Computed values

With r2SCAN meta-GGA, we obtain for KAl2TaO6 (R-3, no. 148) an effective mass of electrons of 1.36 m_0.

Calculations on Fe2CoSn (F-43m, no. 216) with DFT (PBEsol) yield a density of states N(E) averaged over approximately E_F ± 0.2 eV of 0.705 states/eV per atom, an average Fermi velocity of 3.324 10⁵ m/s, a DOS spin polarization near E_F of -26.77 % and a largest local magnetic moment (spin contribution) of 2.746 μ_B.

With DFT (PBEsol), we obtain for Ti4CuTe8 (F-43m, no. 216) a theoretical electronic band gap of 0.00 eV.

Calculations on CoCu5Pd3 (Imm2) (at 20 GPa) with DFT (PBEsol) yield a magnetic moment of 0.22 μ_B/atom.

Calculations on MgNi2Ga (Fm-3m, no. 225) (same cell size and shape as MgPd2Ga) with HSE06 hybrid DFT (remark: doubtful) yield a magnetic moment of 0.30 μ_B/atom.

With rVV10, we obtain for C14H4S12 (P21, no. 4) (under uniaxial strain of -0.8% in the [100] direction) (remark: doubtful: the cell isn't fully relaxed) a theoretical direct gap E_g,dir of 1.133 eV.

Calculations on Ir4SiGe (Pmn21, no. 31) with DFT (PBEsol) yield a theoretical electronic band gap of 0.00 eV.

With r2SCAN meta-GGA, we obtain for Nb3Mo13 (Amm2, no. 38) (at 5 gigapascals) a mean atomic volume of 15.7 Å^3/atom.